r²SCAN on r²SCAN+rVV10 geometries predicts that the adsorbed product of the step Hf-O-H* + Hf(NMe2)4 → Hf-O-Hf(NMe2)3* + HNMe2 (earlier: HfCl4 binds at O-H and loses Cl as HCl, then H2O replaces the grafted group's Cl with OH, releasing HCl (three times)) on (101) surface of α-cristobalite SiO₂ with a single-silanol density of 4.9 nm⁻² (surface coverage 0.61 nm⁻²) (remark: the product may have lower forms) has a shift of the vacuum level by the adsorbate (relative to the adsorbate-free surface) of -0.58 eV.
r²SCAN on r²SCAN+rVV10 geometries predicts that intact adsorbed SiMe3Cl on amorphous Al2O3 with 7.2 OH per nm² (coverage 0.90 per nm²) (remark: one small patch, and a learned potential made the glass; the surface is metastable, as it has a lower form; at best metastable, as a reacted form is lower) has a shift of the vacuum level by the adsorbate (relative to the adsorbate-free surface) of -0.10 eV.
r²SCAN on r²SCAN+rVV10 geometries gives reacted GaEt3 (split into C4H10Ga (on Si) and C2H5 (on Si)) on bare Si(100), with buckled dimers (p(2×2)) (coverage 0.85 per nm²) (remark: other products may be lower) a shift of the vacuum level by the adsorbate (relative to the adsorbate-free surface) of -0.62 eV.